{"compound": "5-atom Ag cluster on the β-Si3N4(10-10) surface terminated by 4.5 NH2 and 4.5 NH per nm²", "system": "before reaction with the surface", "method": "r2SCAN+rVV10", "remark": "this method missed its lab check", "flat-lying to heaped or upright conversion energy [eV]": -0.07}
{"compound": "Co_5 on OH-covered monoclinic HfO2(-111) (terminal OH: 2.3 nm⁻², bridging OH: 2.3 nm⁻²)", "system": "before reaction with the surface", "method": "rev-vdW-DF2", "remark": "the same calculation in r2SCAN+rVV10 missed its lab check", "flat-lying to heaped or upright conversion energy [eV]": -0.07}
{"compound": "a 2-atom Sb cluster on α-cristobalite SiO2(101) with 2.4 OSiMe3 and 2.4 OH per nm²", "system": "unreacted with the surface", "method": "HSE06+D3(BJ)//r2SCAN+rVV10", "remark": "the same calculation in r2SCAN+rVV10 missed its lab check; may include a change of the surface itself; an atom lies within the surface", "flat-lying to heaped or upright conversion energy [eV]": -0.15}
{"compound": "Sb_6 on clean Si(100)-p(2×2) with buckled dimers", "system": "before reaction with the surface", "method": "rev-vdW-DF2", "remark": "the same calculation in r2SCAN+rVV10 missed its lab check", "flat-lying to heaped or upright conversion energy [eV]": 0.56}
{"compound": "supported Re_2 cluster on the θ-TaN(0001) surface with a complete NH layer in the next N positions", "system": "before reaction with the surface", "method": "PBEsol", "remark": "the same calculation in r2SCAN+rVV10 missed its lab check; rests on an intact structure that is metastable against reacting with the surface; an idealized termination; the flat form isn't level", "flat-lying to heaped or upright conversion energy [eV]": -1.19}
{"compound": "6-atom iron cluster supported on monolayer PtSe2 in the 1T phase", "system": "before reaction with the surface", "method": "PBEsol", "remark": "the same calculation in r2SCAN+rVV10 missed its lab check; a larger cell may hold a lower, longer shape; rests on an intact structure that is metastable against reacting with the surface; the flat form may be barely stable, or a saddle; the flat form isn't level", "flat-lying to heaped or upright conversion energy [eV]": -0.33}
{"compound": "Al_3 on single-layer MoTe2", "system": "before reaction with the surface", "method": "PBEsol", "remark": "the same calculation in r2SCAN+rVV10 missed its lab check; the heaped form may be barely stable, or a saddle", "flat-lying to heaped or upright conversion energy [eV]": 0.28}
{"compound": "clean RuO2(110) surface with an adsorbed Zn_2 cluster", "system": "before reaction with the surface", "method": "RPBE", "remark": "the same calculation in r2SCAN+rVV10 missed its lab check; the slab's magnetism may be an artefact", "flat-lying to heaped or upright conversion energy [eV]": 1.31}
{"compound": "clean TiC(100) surface with an adsorbed Pd_5 cluster", "system": "before reaction with the surface", "method": "PBEsol", "remark": "the same calculation in r2SCAN+rVV10 missed its lab check", "flat-lying to heaped or upright conversion energy [eV]": 0.07}
{"compound": "4-atom Fe cluster on a free-standing MoS2 monolayer with 1/16 of the top-layer S atoms removed", "system": "before reaction with the surface", "method": "rev-vdW-DF2", "remark": "the same calculation in r2SCAN+rVV10 missed its lab check; rests on an intact structure that is metastable against reacting with the surface; the flat form isn't level", "flat-lying to heaped or upright conversion energy [eV]": -0.53}
{"compound": "clean GaN(10-10) surface with an adsorbed Bi_4 cluster", "system": "before reaction with the surface", "method": "HSE06+D3(BJ)//r2SCAN+rVV10", "remark": "the same calculation in r2SCAN+rVV10 missed its lab check", "flat-lying to heaped or upright conversion energy [eV]": 1.16}
{"compound": "Zn_4 on single-layer MoSe2", "system": "before reaction with the surface", "method": "PBEsol", "remark": "the same calculation in r2SCAN+rVV10 missed its lab check", "flat-lying to heaped or upright conversion energy [eV]": -0.13}
{"compound": "a 4-atom Nb cluster on bare α-Al2O3(0001)", "system": "unreacted with the surface", "method": "rev-vdW-DF2", "remark": "the same calculation in r2SCAN+rVV10 missed its lab check; the flat form isn't level", "flat-lying to heaped or upright conversion energy [eV]": 0.82}
{"compound": "clean InP(110) surface with an adsorbed In_6 cluster", "system": "before reaction with the surface", "method": "PBEsol", "remark": "the same calculation in r2SCAN+rVV10 missed its lab check; the flat form isn't level", "flat-lying to heaped or upright conversion energy [eV]": 0.53}
{"compound": "Zn_4 on clean Ge(100)-p(2×2) with buckled dimers", "system": "before reaction with the surface", "method": "r2SCAN+rVV10", "remark": "this method missed its lab check; may include a change of the surface itself", "flat-lying to heaped or upright conversion energy [eV]": 0.67}
{"compound": "a 2-atom Mn cluster on TiN(111), with a full layer of O in the places of the next N", "system": "unreacted with the surface", "method": "r2SCAN+rVV10", "remark": "this method missed its lab check; an idealized termination", "flat-lying to heaped or upright conversion energy [eV]": 1.36}
{"compound": "3-atom tin cluster supported on monolayer HfS2 in the 1T phase", "system": "before reaction with the surface", "method": "r2SCAN+rVV10", "remark": "this method missed its lab check", "flat-lying to heaped or upright conversion energy [eV]": 0.38}